Simulation summary

We ran r2SCAN+rVV10 on the Ge₅Te₄Se (31-2) surface (C2/m, monoclinic) (Ge₅Te₄Se-terminated, with Ge₅Te₄Se beneath, from the bulk band edges) and found that its electron affinity is 3.9 eV. We ran r2SCAN meta-GGA on the Fe₂AlB₂ MAB phase (001) surface (terminated by a half layer of Fe, with AlB₂ beneath) and found that its work function is 4.0 eV. We ran r2SCAN meta-GGA on the Na₃NbS₄ (010) surface (Fdd2, orthorhombic) (S-terminated, with NaS₃ beneath, from the bulk band edges) and found that its ionization potential is 6.5 eV. We ran r2SCAN meta-GGA on the CaMgB₁₄ (011) surface (Imma, orthorhombic) (CaB₂-terminated, with 2 B beneath) and found that its computed gap at face is 0.00 eV. We ran r2SCAN with HSE06 band edges on a vacant silicon site in MgCdSi₂As₄ (I-4, tetragonal) (site 2d at 0 0.5 0.75) (remark: further charges may be stable) and found that its transition level above valence band (+2/+1) is 0.52 eV, its transition level below conduction band (+2/+1) is 1.36 eV, its transition level above valence band (+1/0) is 0.53 eV, its transition level below conduction band (+1/0) is 1.35 eV, its transition level above valence band (0/-3) is 1.33 eV and its transition level below conduction band (0/-3) is 0.56 eV. We ran r2SCAN with HSE06 band edges on Dy on Ca's site in BaCa2MgSi2O8 (P-3) (in the growth that favours it most) and found that its formation energy with Fermi level in mid gap is -0.45 eV. We ran r2SCAN+rVV10 on the (001) surface of In₂Te₅(II) (C2/c, monoclinic) (Te-terminated, with Te and In beneath) and found that its cleavage energy is 20.3 meV/Å² and its tensile surface stress averaged over directions is 0.0 N/m. When LaRhC₂ (P4₁, tetragonal) is calculated with r2SCAN meta-GGA, the volume is 15 Å³/atom.